At the DFT-PBEsol level, Al$_{2}$Ca$_{3}$Te$_{6}$ (R3) ((0001) in-plane biaxial strain of -2%) shows an a-axis lattice constant of 8.416 Å, a unit-cell parameter c of 19.08 Å, a ρ$_{calc}$ of 4.001 g/cm^3, a nearest-neighbor distance averaged over all atoms of 2.721 Å, a smallest first-neighbour distance of aluminum of 2.571 Å and a distance from aluminum to the furthest atom in its first coordination sphere of 2.692 Å.

At the r2SCAN+D3(BJ) level, Ga$_{4}$S$_{3}$Se (Cm) shows an a-axis lattice constant of 15.81 Å, a length of lattice vector b of 3.633 Å, a unit-cell parameter c of 6.286 Å, a ρ$_{calc}$ of 4.213 g/cm^3, a nearest-neighbor distance averaged over all atoms of 2.347 Å and a lattice angle β of the conventional cell of 97.58 °.

Measurements on FeAl (Pm-3m) at ambient pressure find a density of 5.6 g/cm³. According to DFT-r2SCAN, iron monoaluminide (Imma) (at a pressure of 4 GPa) (remark: doubtful: the cells may differ in a second way, such as a distortion that only some of them made, so their differences needn't come from the stated change) has an a-axis lattice constant of 2.882 Å, a length of lattice vector b of 4.131 Å, a unit-cell parameter c of 8.376 Å, a ρ$_{calc}$ of 5.516 g/cm^3, a nearest-neighbor distance averaged over all atoms of 2.444 Å and a smallest first-neighbour distance of iron of 2.360 Å.

At the DFT-r2SCAN level, BeAg2SnS4 (I-42m) shows an a-axis lattice constant of 5.251 Å, a unit-cell parameter c of 12.27 Å, a ρ$_{calc}$ of 4.632 g/cm^3 and a nearest-neighbor distance averaged over all atoms of 2.277 Å.